[HSE06 hybrid DFT] TlF [Pmmn], (010) surface, 17.8 Å film: conduction band minimum below the vacuum level = 2.05 eV
[r2SCAN meta-GGA] (110) AgBaPdSr surface [F-43m], 13.5 Å film: DOS within ~0.2 eV of E_F = 0.622 states/eV per atom
[HSE06 hybrid DFT] In2OSc6 [Fm-3m]: DOS within ~0.2 eV of E_F = 0.866 states/eV per atom
[HSE06 hybrid DFT] CaN4O8Ta4Zn3 [P-42m]: computed E_gap = 1.62 eV